DFT results

r2SCAN+rVV10 run on TiRb₂O₃ (No. 63) finished: bulk modulus B0 = 61 GPa
r2SCAN run on La₃SbN₂ (No. 164) finished: net magnetic moment μ = 0.00 μB/atom
r2SCAN run on BaTiGeSi2O9 (Ama2) finished: bulk modulus B0 = 115 GPa
r2SCAN+rVV10 run on AsPO₄ (No. 62) finished: shear modulus = 27 GPa, Young's modulus (Y) = 67 GPa
DD-RSH-CAM with spin-orbit coupling run on AsTeS₂ (No. 1) finished: calculated Eg = 2.83 eV
r2SCAN run on Hf2GeSi3 (C2221) finished: ρ_calc = 8.68 g/cm³, energy relative to competing phases = 112 meV per atom, cohesive energy = 5.56 eV/atom, density of states at the Fermi energy = 0.29 per eV per atom
HSE06 run on ScTl₃Se₃ (No. 11) finished: calculated Eg = 1.05 eV
r2SCAN+rVV10 run on AlIn₃O₆ (No. 148) finished: conduction-band density of states effective mass = 0.25 m_e, DOS effective mass md* for holes = 11.55 m_e, smallest splitting between the lowest and next conduction bands near the conduction band minimum = 3.65 eV, electron effective mass in the lightest direction = 0.25 m_e, electron effective mass in the heaviest direction = 0.26 m_e, energy separation between the CBM and the opposite-spin conduction band edge = 0.00 eV
r2SCAN+rVV10 run on KPt2S3 (R-3m) finished: E_f = -0.79 eV/atom
r2SCAN+U run on (10-11) Zr₂MnCaO₆ surface (No. 146), on: cation (remark: with the H2O split) finished: H₂O adsorption energy at a metal or metalloid cation site = -2.20 eV
r2SCAN run on (331) OsWTa₂ surface (No. 225) finished: E_surf = 3.52 J m⁻²
r2SCAN run on Rh₂NiTi (No. 123) finished: shear modulus = 119 GPa, Young's modulus (Y) = 304 GPa
HSE06 run on PbThN (P4/nmm) finished: E_f = -1.26 eV/atom
r2SCAN run on Cs3W2N5 (I41) finished: net magnetic moment μ = 0.00 μB/atom
a hydrogen-like model (on r2SCAN's band mass) run on orthorhombic CaTiO3 (Pnma), interstitial Zn (remark: a hydrogen-like estimate) finished: donor level below the CBM = 0.00 eV, distance of the deepest charge transition level from the closer band edge = 0.00 eV
r2SCAN run on Pt5PbSi (P4/mmm), (001) surface finished: E_surf = 1.31 J m⁻²
r2SCAN+rVV10 run on (11-20) Cu₂Pd₃Sr surface (No. 191) finished: work function φ = 4.00 eV
r2SCAN+rVV10 run on PtOsSb₆ (No. 12) finished: calculated Eg = 0.00 eV
a hydrogen-like model (on r2SCAN's band mass) run on Ga₂₇As₂₆N (No. 1), tin replacing gallium (Sn_Ga) (remark: a hydrogen-like estimate) finished: donor level below the CBM (HSE06) = 0.01 eV, HSE06 trap depth of the deepest defect level, relative to the nearest band edge = 0.01 eV
r2SCAN run on Pt₆TaY (No. 123), interstitial hydrogen (Hᵢ) finished: change in total cell magnetisation on addition of one hydrogen atom = 0.00 Bohr magnetons
r2SCAN run on (101) GaPd₂La surface (No. 62) finished: E_surf = 1.04 J m⁻²
the study of doping limits (r2SCAN+rVV10, against HSE06's band edges) run on Ag2BeSnS4 (I-42m) finished: E_CBM − E_pin for n-type doping = 0.142 eV, p-type pinning level E_pin − E_VBM = -0.03 eV
r2SCAN run on BaYb2O4 (Pnma) (remark: the magnetic order is undecided) finished: net magnetic moment μ = 0.29 μB/atom
HSE06 run on Sr₄BaO₅ (No. 87) finished: calculated Eg = 4.08 eV
DD-RSH-CAM with spin-orbit coupling run on Ba₂Si₅N₈ (No. 31) finished: calculated Eg = 4.90 eV [experimental value: optical gap 4.0 eV (reflection spectrum)]
r2SCAN+rVV10 run on AlGa₃O₆ (No. 148) finished: volume = 9.3 Å^3/atom
HSE06 run on GaBi₁₅La₁₆O₄₈ (No. 146) finished: calculated E_gap with SO coupling = 3.81 eV, ρ_calc = 7.62 g/cm³, energy relative to competing phases = 120 meV per atom
r2SCAN run on Hf₃InN₂ (No. 194), selenium dissolved at low concentration finished: enthalpy of solution of Se substituting for N = 0.63 eV, E_sol(Se_N) at the solubility limit = 2.92 eV, relaxation volume of Se on the N site = 17.2 Å3
r2SCAN run on MnZr7O16 (P1) finished: ρ_calc = 5.69 g/cm³, energy relative to competing phases = 45 meV per atom, cohesive energy = 7.17 eV/atom
G0W0@r2SCAN run on berlinite (AlPO₄) finished: calculated difference between the direct and fundamental G0W0 band gaps without excitonic effects = 0.08 eV
r2SCAN+D4 run on Ge₃Te₄ (No. 166) finished: exfoliation energy per unit area = 18.8 meV/Å²
r2SCAN run on ScCu₂O₄ (No. 15) finished: bulk modulus B0 = 186 GPa